MACE-MPA-0+D3(BJ) (machine-learned potential) gives Li₉NSe₃ (space group Pm3̄m, no. 221) a lowest zone-centre optic mode frequency (negative when imaginary) of 133.7 cm⁻¹.
DFT (PBEsol) predicts that Zn₂Cd₃SSe₄ (space group Imm2, no. 44) has a lowest zone-centre optic mode frequency (negative when imaginary) of 35.36 cm⁻¹.
MACE-MPA-0 (machine-learned potential) predicts that Pt5Al3 (space group Cmmm) has a lowest zone-centre optic mode frequency (negative when imaginary) of 35.06 cm⁻¹.
SevenNet-0 (machine-learned potential) gives TaTiRu₃Co₃ (space group P4̄m2, no. 115) a lowest zone-centre optic mode frequency (negative when imaginary) of 78.26 cm⁻¹.
DFT (PBEsol) gives ErPdAs (space group F-43m) a lowest zone-centre optic mode frequency (negative when imaginary) of 140.8 cm⁻¹.
MACE-MPA-0 (machine-learned potential) gives Fe₃Co₅ (space group Pmmm, no. 47) a lowest zone-centre optic mode frequency (negative when imaginary) of 75.24 cm⁻¹.
PET-OMAD-S (machine-learned potential) gives Cu12Zn3Sn (space group P4/mmm) a lowest zone-centre optic mode frequency (negative when imaginary) of 61.99 cm⁻¹.
r2SCAN+D3(BJ) gives C4H7BrINS2 (space group Cc) (at 6 GPa) a lowest zone-centre optic mode frequency (negative when imaginary) of 47.15 cm⁻¹.